Computed values

r2SCAN+rVV10 gives rhombohedral chromium hexafluoride (space group R3̄, rhombohedral) a volume of 12 Å³/atom.

r2SCAN predicts that CuInSi2O6 (space group R3) has an electron effective mass of 0.37 m_e.

r2SCAN gives monoclinic Sr₂LuBiO₆ (space group C2/m, monoclinic) (biaxial ε_∥ = -1.6%, (010) plane) an energy relative to the unstrained cell of 7.391 meV/atom and a mean in-plane stress, positive in tension of -4.809 GPa.

PET-OMAD-S (machine-learned potential) gives tetragonal CaRu₂BSi₂ (space group P4/mmm, tetragonal) (remark: without LO-TO splitting) a highest zone-center phonon of 627 cm-1.